Calculated properties

| Formula | Symmetry | Case | Theory | Remark | Result |
|---|---|---|---|---|---|
| additional W atom in F-doped silica glass (SiOF) with 7% F | - | energetically preferred site of each cell, arithmetic mean over cells | PBEsol on r2SCAN geometries | not checked against measurements; the glass is a bond-switching model; this method may prefer other sites | (+/0) CTL above the VBM 2.71 eV |
| HfZrO4 | Pc | Ta on Hf's site, net spin 0 μB at charge +1 and 1 μB at charge 0 | HISS | this method missed its lab check | (+/0) CTL above the VBM 5.17 eV; (+/0) CTL below the CBM 1.33 eV |